Calculated properties

According to HISS, substitutional tungsten (W_Ga) with additional fluorine near the a-HfO2/a-InGaZnO4 heterointerface (in the amorphous InGaZnO4, 6.1 Å away from interface 1) (remark: one site in one model; includes a wider rearrangement of the stack; an unsure charge correction; not checked against measurements) has a binding energy (positive if bound) relative to a free F atom (Fermi level at the VBM of amorphous InGaZnO4) of 0.32 eV, a binding energy (positive if bound) relative to a free F atom (Fermi level at mid-gap of amorphous InGaZnO4) of 2.10 eV and a binding energy (positive if bound) relative to a free F atom (Fermi level at the CBM of amorphous InGaZnO4) of 3.87 eV.